Computed values

- platinum digermanide in Pnnm, #58, (101) surface plane, sites: 1: RPA, on RPBE's structures E_ads^RPA(CO) -0.60 eV
- germanium disulfide in I-42d, #122: an optimally tuned hybrid (PBE-based, with a spin-orbit correction) min. direct gap minus E_g (optimally tuned hybrid DFT) 0.13 eV